Computed values

[PBE] C54 titanium disilicide, under uniaxial strain of +2.4% in the [100] direction: density of states N(E) averaged over approximately EF ± 0.2 eV = 0.349 states/eV per atom
[LDA] trigonal RhAsF (space group P3m1), under 2 GPa pressure: density of states N(E) averaged over approximately EF ± 0.2 eV = 0.832 states/eV per atom, average vF = 2.457 10⁵ m/s